Calculated properties

We ran MS2 on a neutral Sn-on-Si antisite in GeSiCSn in P63mc (32-atom cell) and found that its density of states within about 0.4 eV of the Fermi level is 0.073 states/eV per atom. We ran GFN1-xTB (tight binding) on N substituting for C (site 4 of 4) in SnSi5C4Ge2 in P3m1 (1 in 12) and found that its density of states within about 0.4 eV of the Fermi level is 0.169 states/eV per atom. We ran GFN1-xTB (tight binding) on B5N3As2 in R3m and found that its density of states within about 0.4 eV of the Fermi level is 0.028 states/eV per atom. When a neutral Zr vacancy in Hf2ZrC3 in P-3m1 (24-atom cell) is calculated with GGA-PBEsol, the density of states within about 0.4 eV of the Fermi level is 0.298 states/eV per atom. We ran GGA-PBEsol on a neutral C interstitial in HfTaNbC3 in I4mm (30-atom cell) and found that its density of states within about 0.4 eV of the Fermi level is 0.283 states/eV per atom. When Sn replacing Ti in Ti2HfCN2 in I4/mmm (1 in 10) is calculated with r²SCAN, the density of states within about 0.4 eV of the Fermi level is 0.331 states/eV per atom. When Zr replacing Ta in TaWMoP3 in P3m1 (1 in 4) is calculated with r²SCAN, the density of states within about 0.4 eV of the Fermi level is 0.378 states/eV per atom. When body-centered cubic molybdenum is calculated with r2SCAN+SOC, the density of states within about 0.4 eV of the Fermi level is 0.598 states/eV per atom. We ran GGA-PBEsol on Nb replacing Zr (site 1 of 3) in Zr5TiN6 in Pmmm (1 in 10) and found that its density of states within about 0.4 eV of the Fermi level is 0.358 states/eV per atom. We ran LDA on Ni replacing Pt in L12 PtAu3 in Pm-3m (1 in 8) (remark: doubtful) and found that its density of states within about 0.4 eV of the Fermi level is 0.478 states/eV per atom. When W substituting for Ti (site 3 of 3) in HfTi5N6 in P2/m (20% W) is calculated with GGA-PBEsol, the density of states within about 0.4 eV of the Fermi level is 0.388 states/eV per atom. We ran r²SCAN on a 2D form of TiBr3 (titanium(III) bromide) (remark: doubtful) and found that its density of states within about 0.4 eV of the Fermi level is 0.386 states/eV per atom and its spin polarisation near the Fermi level is 99.82 %. We ran GGA-PBEsol on a neutral N vacancy (next to 3 Hf and 3 Nb) in Hf2NbMoN4 in P-6m2 (32-atom cell) and found that its density of states within about 0.4 eV of the Fermi level is 0.469 states/eV per atom. When PdCoOS in R3m is calculated with GGA-PBEsol, the density of states within about 0.4 eV of the Fermi level is 0.539 states/eV per atom. We ran PW91 on ZrTaC2 in R-3m and found that its density of states within about 0.4 eV of the Fermi level is 0.283 states/eV per atom. When a neutral interstitial O atom in beta-molybdenum monoboride in Cmcm (28-atom cell) is calculated with LDA, the density of states within about 0.4 eV of the Fermi level is 0.404 states/eV per atom. We ran GGA-PBEsol on Cd replacing Al in ordered Al0.25Ga0.75As in Pm-3m (1 in 4) and found that its density of states within about 0.4 eV of the Fermi level is 0.490 states/eV per atom. We ran r²SCAN on Hf2CSn MAX phase and found that its density of states within about 0.4 eV of the Fermi level is 0.331 states/eV per atom. We ran LDA on P replacing C (site 4 of 4) in ordered Si3.5Ge1.5C2 in R3m (8.33% P) and found that its density of states within about 0.4 eV of the Fermi level is 0.206 states/eV per atom. We ran r2SCAN+SOC on Sb replacing Ge in WGeSi in C2/m (1 in 12) and found that its density of states within about 0.4 eV of the Fermi level is 0.173 states/eV per atom. When vanadium replacing Mo in TiMoS4 in P-6m2 (1 in 4) is calculated with GFN1-xTB (tight binding), the density of states within about 0.4 eV of the Fermi level is 0.674 states/eV per atom. We ran TPSS on Pb replacing Sn (12-fold site) in quasi-skutterudite Ca3Rh4Sn13 (1 in 26) and found that its density of states within about 0.4 eV of the Fermi level is 0.404 states/eV per atom. We ran revTPSS on O replacing N (site 3 of 3) in ordered Hf0.2Zr0.8N in R-3m (20% O) and found that its density of states within about 0.4 eV of the Fermi level is 0.344 states/eV per atom. We ran GGA-PBE on a neutral Rh vacancy in Ni3Sn-type MoRh3 (24-atom cell) and found that its density of states within about 0.4 eV of the Fermi level is 0.855 states/eV per atom. We ran rSCAN on CoTc in P4/mmm and found that its density of states within about 0.4 eV of the Fermi level is 1.107 states/eV per atom, its Drude plasma energy (mean over directions) is 7.418 eV, its Drude plasma energy (in the basal plane) is 7.909 eV, its Drude plasma energy (along c) is 6.320 eV, its resistivity times mean free path, ρλ (mean over directions) is 5.019 10⁻¹⁶ Ω m² and its resistivity times mean free path, ρλ (in the basal plane) is 4.584 10⁻¹⁶ Ω m². When Zr2Pt3S2Se8 in P-3m1 is calculated with vdW-DF, the density of states within about 0.4 eV of the Fermi level is 0.166 states/eV per atom. We ran r²SCAN on Sb replacing Ge in ordered Pt2Ge0.5Si0.5 in Cmmm (1 in 4) and found that its density of states within about 0.4 eV of the Fermi level is 0.247 states/eV per atom. We ran LDA on LiMoC2 in R-3m and found that its density of states within about 0.4 eV of the Fermi level is 0.354 states/eV per atom. When AgW in Pm-3m is calculated with vdW-DF-cx, the density of states within about 0.4 eV of the Fermi level is 1.087 states/eV per atom and the energy of mixing from W and Ag in the Im-3m structure is 1162 meV/atom. When P replacing S (next to 1 Nb and 2 W) in a sheet of NbWS4 (12.5% P) is calculated with GGA-PBEsol, the density of states within about 0.4 eV of the Fermi level is 0.543 states/eV per atom. We ran RPBE on Mg replacing Co in NiCo2S4 (nickel cobalt sulphide) in I41/amd (1 in 8) and found that its density of states within about 0.4 eV of the Fermi level is 0.663 states/eV per atom. We ran rSCAN on Si4GeC3 in P-43m (remark: doubtful) and found that its density of states within about 0.4 eV of the Fermi level is 0.087 states/eV per atom.